Calculated properties

Al₂VO₄ (space group Imma, No. 74) | r²SCAN+U | theoretical direct band gap: 1.96 eV